{"formula": "CaPtGe", "sg": "#44", "case": "(100) face, 10.8 Å film", "xc": "DFT (LDA)", "E_vac − EF [eV]": 3.86}